At the HSE06 level, a silicon vacancy (V_Si) in the vicinity of the Si(001)-Al<sub>2</sub>O<sub>3</sub> interface (4.6 Å into the Si from interface 1, the upper (001) face of Si against Al2O3, at a site bonded to 4 Si) (remark: one site in one model; this method missed its lab check) shows an isotropic HFCC (29Si) of the atom with the largest spin population, charge state +1 of -262.3 MHz.

According to HSE06, N on C's site with added H near the interface of nitrided SiO2 on the polar faces of 4H-SiC (1.4 Å into the 4H-SiC from interface 1, the Si face, (0001), of 4H-SiC against nitrided SiO2) (remark: one site in one model; its depth differs with its charge; this method missed its lab check) has an isotropic HFCC (29Si) of the atom with the largest spin population, charge state +1 of -70.2 MHz.